Computed values

According to PBEsol+D3, C₁₆H₁₄IN₃S₂ [P1, #1] (under 3 GPa) has an electron band mass of 2.77 m_e.
According to SevenNet-0 (machine-learned potential), barium copper manganese sulfide (BaCuMnS₃) [P2₁/m, #11] has a formation energy of -0.98 eV atom⁻¹.